1. m-HfO2, W interstitial defect, μ_tot(q = +6) = 0 μB, μ_tot(q = +5) = 1 μB: hybrid DFT (HSE06) (remark: an unsure charge correction) ΔQ in the one-dimensional configuration coordinate diagram (+6/+5) 2.28 amu^½ Å, largest atomic displacement between the +6 and +5 charge states 0.11 angstrom